Simulation summary

1. clean C54-TiSi₂(001), Cl atom (bonded to Si) of intact adsorbed SiH3Cl, adsorbate coverage of 0.64 per nm²: r²SCAN+rVV10 (remark: the thin slab distorts; the surface is metastable, as it has a lower form; at best metastable, as a reacted form is lower) interatomic distance between bonded Cl and Si atoms 2.12 Å, height z (z = 0 at the top heavy atom of the adsorbate-free surface) 3.3 Å